BaSrTi2O6 (space group Pmma), 2 + 2 superlattice / DFT (PBE) (remark: doubtful) / m$_h$* (harmonic average over directions) 1.153 mₑ
hexagonal LiScSe$_2$ (space group P$\bar{6}$m2) / DFT-LDA / m$_h$* (harmonic average over directions) 0.574 mₑ
trigonal ordered AlAs$_{0.5}$P$_{0.5}$ (space group P3m1), 3 + 3 superlattice / DFT (PBE) / m$_h$* (harmonic average over directions) 0.359 mₑ
orthorhombic ordered Ta$_{0.5}$Nb$_{0.5}$N (space group Imm2), 3 + 3 superlattice / DFT (PBE) / m$_h$* (harmonic average over directions) 0.197 mₑ
monoclinic ordered Sn$_{0.5}$Ge$_{0.5}$S$_{0.25}$Se$_{0.75}$ (space group Pm), 2 + 2 superlattice / DFT-LDA / m$_h$* (harmonic average over directions) 0.352 mₑ / highest Γ-point phonon frequency of the simulation cell 268.4 cm⁻¹
monoclinic ordered Cd$_{0.75}$Zn$_{0.25}$Te$_{0.25}$S$_{0.25}$Se$_{0.5}$ (space group Pm), 3 + 3 superlattice / mBJ (remark: doubtful: the cells may differ in a second way, such as a distortion that only some of them made, so their differences needn't come from the stated change) / m$_h$* (harmonic average over directions) 0.542 mₑ
trigonal ordered NaGa$_{0.5}$Al$_{0.5}$O$_2$ (space group P$\bar{3}$m1) / DFT (PBE) / m$_h$* (harmonic average over directions) 1.337 mₑ
orthorhombic ordered Hf$_{0.5}$Ti$_{0.5}$SiO$_4$ (space group Cmmm), 1 + 1 superlattice / DFT (PBEsol) / m$_h$* (harmonic average over directions) 1.720 mₑ